Simulation summary

Q: What does HISS give for an O vacancy with added H and Cl near the interface of nitrided SiO2 on the polar faces of 4H-SiC (0.9 Å inside the nitrided a-SiO$_{2}$ layer from interface 1, the (0001) Si face of 4H-SiC) (remark: one site in one model; not checked against measurements)?
A: The passivation reaction energy (negative if exothermic) exchanging atoms with H2 molecules and Cl2 molecules (Fermi level at mid-gap of 4H-SiC) is -2.68 eV and the passivation reaction energy (negative if exothermic) from HCl (Fermi level at mid-gap of 4H-SiC) is -1.66 eV.